Computed values

We ran optB86b-vdW on a parallel bilayer of MoSi2N4 midway between AbBcBbA BcCaCcB and AbBcBbA CaAbAaC stacking (under a vertical pressure of 2 GPa, sites lettered from the bottom, anions in capitals) (remark: not checked against measurements) and found that its energy (enthalpy) relative to AbBcBbA BcCaCcB stacking is 18.64 meV per unit cell and its interlayer spacing between the facing atomic planes is 2.898 Å.